First-principles data

| compound | space group | theory | min. optical phonon freq. at Γ (imag. as negative) [1/cm] |
|---|---|---|---|
| Ge5C3 | Cm | HSE06 | 82.78 |